DFT results

We ran r²SCAN molecular dynamics on the recoil ejection of Hf from the surface of HfO₂(-111) (monoclinic, clean surface) (kick along the outward normal to the Hf atom, which has 6 Hf-O bonds to the surface and lies 0.91 Å below the highest atom, 1.31 nm² cell at 0 K, one trajectory after a recoil of 17.38 eV, the departing fragment being the kicked atoms with any ligands that hung on them, less any that have broken away) and found that its magnetic moment within the departing fragment's atomic spheres at 143.48 fs is 0.00 μ_B, its magnetic moment within the departing fragment's atomic spheres at 187.42 fs is 0.00 μ_B and its magnetic moment within the departing fragment's atomic spheres at 246.3 fs is 0.00 μ_B.